First-principles data

Ti₅Ru [P6₃/mmc, No. 194] | PET-OMat-S (machine-learned potential) | volume 17 Å³/atom